| compound | system | method | remark | result |
|---|---|---|---|---|
| reaction Al(CH3)3* → Al(CH3)2* + CH3* on Al-terminated γ-TiAl(110) precovered with 17.5 Al per nm² | 1.37 nm² cell | harmonic transition-state theory on r2SCAN+rVV10//rev-vdW-DF2 | the same calculation in rev-vdW-DF2 missed its lab check on clean surfaces' barriers; an adsorbed state may be short-lived; the slab's lower magnetic state isn't used | 200 °C forward rate constant, log10(k/s⁻¹) 11.7; 300 °C forward rate constant, log10(k/s⁻¹) 11.9; 400 °C forward rate constant, log10(k/s⁻¹) 12.0; log10 of the backward rate constant in site⁻¹ s⁻¹ at 300 °C and unit coverages 10.6 |
| reaction acac* → CH3C(CH)O* + CH3CO* on Al-terminated NiAl(100) | acac: acetylacetonate | harmonic transition-state theory on r2SCAN+rVV10//rev-vdW-DF2 | the same calculation in rev-vdW-DF2 missed its lab check on barriers; the barrier may be too low, as DFT didn't follow the whole path | 200 °C forward rate constant, log10(k/s⁻¹) 10.4; 300 °C forward rate constant, log10(k/s⁻¹) 11.1; 400 °C forward rate constant, log10(k/s⁻¹) 11.5; log10 of the backward rate constant in site⁻¹ s⁻¹ at 300 °C and unit coverages 4.1 |
| reaction Rh(EtCp)(chd)* → Rh(cyclo[C(CHCH3)CHCHCHCH])(chd)* + H* on Rh(111) precovered with 7.6 O per nm² | 1.57 nm² cell, chd: 1,3-cyclohexadiene | harmonic transition-state theory on optB88-vdW//rev-vdW-DF2 | the same calculation in rev-vdW-DF2 missed its lab check on clean surfaces' barriers; the layer rearranges into a lower form than its reference; includes a transfer of charge that depends on the cell, and is probably overstated; the layer has a lower arrangement that the search missed; the barrier may be too high, as the path starts above the reactants' lowest state; counts from the reactant's rearranged layer; the top may be too high, as its layer is in a higher form than the reactant's; the search may have missed a lower arrangement of the layer; may be too fast, as any rise to the separated fragments isn't counted | 200 °C forward rate constant, log10(k/s⁻¹) 3.2; 300 °C forward rate constant, log10(k/s⁻¹) 4.8; 400 °C forward rate constant, log10(k/s⁻¹) 5.9 |
| reaction Ni(CH3CH(CH2)CH3)(tmeda)Cl* → Ni(CH3C(CH2)CH3)(tmeda)Cl* + H* on Al-terminated Ni2Al3(10-11) | tmeda: tetramethylethylenediamine | harmonic transition-state theory on rev-vdW-DF2 | this method missed its lab check on barriers; further bonds break past the saddle | 200 °C forward rate constant, log10(k/s⁻¹) 5.6; 300 °C forward rate constant, log10(k/s⁻¹) 6.9; 400 °C forward rate constant, log10(k/s⁻¹) 7.9 |